First-principles data

According to r2SCAN+D3(BJ), the (11-20) surface of MgZnGa [P-6m2] (10.8 Å film) (remark: doubtful) has a work function of 4.28 eV. According to PET-OMAD-S (machine-learned potential), neutral Zr on the Pd site (Zr_{Pd}) (site 2 of 5) in Sc3ZrPd12 [P4/mmm, No. 123] (32-atom supercell, referenced to the pure elements) has a formation energy of 1.69 eV. At the r2SCAN+D3(BJ) level, a free-standing 2D crystal of Hf2SeTe3 [Pm, No. 6] (1 layer thick) shows an ionization energy of 4.86 eV. According to PBEsol+DMFT, Co2Rh4Ni5 [P-1, No. 2] has a largest lasting moment of a d shell in the paramagnet of 1.064 μB, a largest instantaneous moment of a d shell of 1.722 μB and a mass enhancement of the quasiparticles of 2.096. At the DFT-PBEsol level, a scheelite-type SrWO4(1 0 1) slab (14.8 Å thick film) shows an ionization energy of 5.84 eV. According to DFT-HSE06, Ga substituting for Si (site 2 of 2) in Ti2Si2MoC5 [R3m] (1 in 8) has a density of states within about 0.4 eV of the Fermi level of 0.220 states/eV per atom. At the DFT-HSE06 level, a (001) film of LaAlGe2 (about 7 Å thick (on the ordered crystal's own axes)) (remark: doubtful: this k-mesh is coarse for a metal) shows a work function of 3.70 eV. At the WC level, In substituting for Mg in MgCdZn4O6 [Pm] (1 in 4) shows a computed widest gap near the Fermi level of 0.395 eV and a computed gap between filled and empty levels of 0.000 eV.